r²SCAN+rVV10 predicts that B2H6 adsorbed on bare TiN(111), ending in Ti (coverage 1.08 per nm², reacted: split into 2 × BH2 (on Ti) and 2 × H (on Ti), 4 B-H bonds opened) (remark: may include a change of the slab's magnetic state; the slab's magnetism is unchecked; the slab's magnetism is probably much exaggerated) has a QTAIM net charge on the adsorbate's original atoms of -3.22 e, a ΔΦ of 0.06 eV and an absolute value of the Hirshfeld magnetic moment on the adsorbate of 0.07 μ_B.

r²SCAN+rVV10 gives trisilylamine adsorbed on bare Rh(111) (coverage 1.01 per nm², reacted: split into Si3NH3 (on Rh) and 6 × H (on Rh), 6 Si-H bonds opened) a QTAIM net charge on the adsorbate's original atoms of 1.47 e and a ΔΦ of -0.36 eV.